AlIn₂Zr₃ (P4/mmm), Tl at the Al position (TlAl), 1 in 4
functional: LDA
remark: doubtful: it includes the strain energy of another functional's geometry
substitution energy: 0.69 eV

TaLi₇O₆ (R3), Cu at the Li position (CuLi) (site 1 of 3), 1 in 28
functional: HSE06
remark: doubtful: it includes the strain energy of another functional's geometry
substitution energy: 3.42 eV

CuPt₉Cr₂ (P4/mmm), Ti at the Cr position (TiCr), 1 in 8
functional: MACE-MPA-0 (machine-learned potential)
substitution energy: -2.50 eV

NiAs-type titanium monoselenide (P6₃/mmc), Ag at the Ti position (AgTi), 1 in 18
functional: HSE06
substitution energy: 2.64 eV

Zn₂WTi₃ (P4/mmm), Ga at the Zn position (GaZn), 1 in 8
functional: HSE06
substitution energy: -0.95 eV

lithium tantalate (Cmcm), N at the O position (NO) (next to 2 Li and 1 Ta), 1 in 18
functional: PBEsol
substitution energy: 5.33 eV

barium disilicide (P6/mmm), Ca at the Ba position (CaBa), 1 in 12
functional: r2SCAN
substitution energy: 0.53 eV

In₂YCsBr₆ (R3), S at the Br position (SBr) (site 1 of 2), 1 in 18
functional: PBEsol
substitution energy: 1.49 eV